Nb6Mo5Pt (Immm)
functional: PET-OMat-S (machine-learned potential)
bulk modulus K: 213 GPa

Hg3Be2S4Se (Imm2, orthorhombic)
functional: MACE-MPA-0 (machine-learned potential)
bulk modulus K: 57 GPa

PtPd3Fe4 (I4/mmm)
functional: PET-OMat-S (machine-learned potential)
bulk modulus K: 97 GPa

LuIrAl (P-62m)
functional: r2SCAN meta-GGA
bulk modulus K: 139 GPa

MgCaLi2Cl6 (R3, rhombohedral)
functional: GGA-PBEsol
bulk modulus K: 33 GPa

Pt7Si (Fm-3m, cubic)
functional: PET-OMat-S (machine-learned potential)
bulk modulus K: 219 GPa

PbHgCu2SeTe3 (Cm, monoclinic)
functional: SevenNet-0 (machine-learned potential)
bulk modulus K: 39 GPa

Sn2Co4Ru3 (P-3m1, trigonal)
functional: PET-OMat-S (machine-learned potential)
remark: not the ground state
bulk modulus K: 179 GPa

SiSn (P3m1, trigonal)
functional: DFT-LDA
bulk modulus K: 66 GPa

Ti3NbB4 (R-3m)
functional: PET-OMat-S (machine-learned potential)
bulk modulus K: 182 GPa

LuOF (lutetium oxide fluoride) (R-3m, rhombohedral)
functional: r2SCAN meta-GGA
bulk modulus K: 160 GPa

Pd3ScMg2 (P4/mmm, tetragonal)
functional: BEEF-vdW
bulk modulus K: 92 GPa

SnGeS4 (P-42c)
functional: GGA-PBEsol
bulk modulus K: 25 GPa

Pd2LaEuAs2 (P-3m1, trigonal)
functional: PET-OMat-S (machine-learned potential)
bulk modulus K: 78 GPa

CuCoRuTi (Pmmm, orthorhombic)
functional: MACE-MPA-0 (machine-learned potential)
remark: doubtful: it relaxed to a cell whose proportions differ from the given one's by over 8%
bulk modulus K: 201 GPa

TiCoNi2Ge2 (P4mm)
functional: PET-OMat-S (machine-learned potential)
remark: doubtful: the cell is unstable against strain in DFT
bulk modulus K: 141 GPa

Al3In3P5Sb (P3m1, trigonal)
functional: MACE-MPA-0 (machine-learned potential)
bulk modulus K: 73 GPa

C10H12As2 (P-1, triclinic)
functional: PET-OMat-S+D3(BJ) (machine-learned potential)
bulk modulus K: 10 GPa

Sc2Ag2Cu2InGa (P-4m2)
functional: PET-MAD-S 1.6 (machine-learned potential)
bulk modulus K: 91 GPa

AlAgPtSc (F-43m, cubic), cell parameters taken from ScPtCuAl
functional: MACE-MPA-0 (machine-learned potential)
bulk modulus K: 187 GPa

Zn2TlNaP2 (P-3m1, trigonal)
functional: PET-OMat-S (machine-learned potential)
bulk modulus K: 39 GPa

Ga3Al5Rh8 (R3, rhombohedral)
functional: PET-OMAD-S+D3(BJ) (machine-learned potential)
bulk modulus K: 198 GPa

Zn3CdS2Te2 (R3m, rhombohedral)
functional: Stillinger-Weber (force field)
bulk modulus K: 86 GPa

PtPdPb4 (P4/mmm)
functional: PET-OMat-S (machine-learned potential)
bulk modulus K: 60 GPa

In2Au3Pd3 (Pmmm, orthorhombic)
functional: GGA-PBEsol
bulk modulus K: 161 GPa

MoMnP2 (P6_3/mmc, hexagonal)
functional: r2SCAN meta-GGA
bulk modulus K: 150 GPa

ZnCa2Ge (Fm-3m, cubic)
functional: PET-OMat-S (machine-learned potential)
bulk modulus K: 37 GPa

Nb4W5Mo (P4/mmm)
functional: PET-OMat-S (machine-learned potential)
bulk modulus K: 237 GPa

Pd7Co (Fm-3m, cubic)
functional: r2SCAN meta-GGA
bulk modulus K: 182 GPa

Ga7AlP4Sb4 (R3m)
functional: SevenNet-l3i5 (machine-learned potential)
bulk modulus K: 55 GPa

KLuS2 (R-3m)
functional: GGA-PBEsol
bulk modulus K: 49 GPa

SiI3 (R-3)
functional: vdW-DF2
bulk modulus K: 11 GPa